Computed values

Compound & Symmetry & System & Theory & Energy gap E$_{g}$ of the band structure used, at the HSE06+SOC level [eV] \\
\hline
Na$_{2}$AgBi & Cmcm, No. 63 & temperature: 600, bands: hse06, carriers: electrons, doping: 19 & r2SCAN's bands fitted to HSE06's (with spin-orbit coupling) & 0.61 \\
InSbTe & Pnma & temperature: 600, bands: hse06, carriers: electrons, doping: 19 & r2SCAN's bands fitted to HSE06's (with spin-orbit coupling) & 0.67 \\
RbGaP$_{2}$ & P2$_{1}$, No. 4 & temperature: 900, bands: hse06, carriers: holes, doping: 19 & r2SCAN's bands fitted to HSE06's (with spin-orbit coupling) & 2.35 \\
BaCu2SnTe4 & P3121 & temperature: 600, bands: hse06, carriers: electrons, doping: 19 & r2SCAN's bands fitted to HSE06's (with spin-orbit coupling) & 0.74 \\